DFT results

Q: What does DFT-r2SCAN give for cubic K3BaTa2W2O12 in Pn-3m?
A: The volume is 12.7 Å³ per atom.

Task: estimate the DFT-r2SCAN result for orthorhombic Rb2Ir3Ge2As in Cmcm.
Answer: magnetic moment 0.00 μB per atom